DFT results

orthorhombic AuRbS in #63; MACE-MPA-0 (machine-learned potential) (remark: doubtful: it relaxed to a cell whose proportions differ from the given one's by over 8%); lowest optical phonon at the zone centre (negative if imaginary): 25.81 cm⁻¹
hexagonal GeSe2 in #186; rVV10 (remark: doubtful: it relaxed to a cell whose proportions differ from the given one's by over 8%); lowest optical phonon at the zone centre (negative if imaginary): 22.62 cm⁻¹
Pd7Ni in Fm-3m; DFT (PBEsol); lowest optical phonon at the zone centre (negative if imaginary): 90.57 cm⁻¹
GeSiC2 in P-4m2, at 8 GPa; r2SCAN meta-GGA; lowest optical phonon at the zone centre (negative if imaginary): 294.1 cm⁻¹; mean lattice thermal conductivity at 300 K: 270.1 W/(m K); lattice thermal conductivity across the c axis at 300 K: 293.1 W/(m K); lattice thermal conductivity along the c axis at 300 K: 224.2 W/(m K); mean lattice thermal conductivity at 300 K with a single isotope of each element: 440.8 W/(m K)
monoclinic SiC in #12, under uniaxial strain of -3.6% in the [100] direction; HSE06 hybrid DFT; lowest optical phonon at the zone centre (negative if imaginary): 224.3 cm⁻¹
monoclinic TaSeS in #10, in the PtSeS lattice; rVV10; lowest optical phonon at the zone centre (negative if imaginary): 32.90 cm⁻¹
tetragonal Zn2PdNiAs2 in #115, under uniaxial strain of +0.75% in the [100] direction; r2SCAN meta-GGA; lowest optical phonon at the zone centre (negative if imaginary): 64.48 cm⁻¹
rhombohedral TaLaMg2O6 in #148; HSE06 hybrid DFT; lowest optical phonon at the zone centre (negative if imaginary): 77.92 cm⁻¹
Lu2SSe2 in Immm; PET-OMAD-S (machine-learned potential); lowest optical phonon at the zone centre (negative if imaginary): 48.93 cm⁻¹
trigonal Pt2VS5Se in #156; r²SCAN+D3(BJ); lowest optical phonon at the zone centre (negative if imaginary): -58.99 cm⁻¹
monoclinic Ir10CrTa in #12; r2SCAN meta-GGA; lowest optical phonon at the zone centre (negative if imaginary): 92.60 cm⁻¹
pyroxene-type GaBiO3, under uniaxial strain of -1.2% in the [001] direction; r2SCAN meta-GGA; lowest optical phonon at the zone centre (negative if imaginary): 26.37 cm⁻¹; mean electronic relative permittivity: 4.795; long-wavelength refractive index (mean over directions): 2.190
tetragonal Re8Mo in #139; r2SCAN meta-GGA; lowest optical phonon at the zone centre (negative if imaginary): -72.94 cm⁻¹
orthorhombic Ga4NiMn3Lu2 in #21; HSE06 hybrid DFT (remark: not the ground state; doubtful); lowest optical phonon at the zone centre (negative if imaginary): 54.64 cm⁻¹
orthorhombic ZnHg3SeTe3 in #25; PET-OMAD-S (machine-learned potential); lowest optical phonon at the zone centre (negative if imaginary): 16.13 cm⁻¹
SrNiF6 in R-3m, at 16 GPa; DFT-LDA; lowest optical phonon at the zone centre (negative if imaginary): -124.4 cm⁻¹